Calculated properties

r2SCAN+rVV10 predicts that Cs2KNbBr6 (C2/m, #12) has a formation energy from the elements of -1.65 eV atom⁻¹.
r2SCAN gives MgRuZn2 (P4/mmm, #123) a formation energy from the elements of -0.13 eV atom⁻¹.